DFT results

SiH2 adsorbed on the Ni(111) surface
functional: RPBE//rev-vdW-DF2
remark: the same calculation in rev-vdW-DF2 missed its lab check
energy of formation from SiH4(g) and H2(g): -0.85 eV

gas-phase reaction e + WH2F → WH2⁺ + F + 2e with rearrangement of the fragment ion
functional: PBE0-D3(BJ)//ωB97X-D3(BJ)
remark: not checked against measurements
minimum energy thermochemically required for the reaction at 0 K: 14.01 eV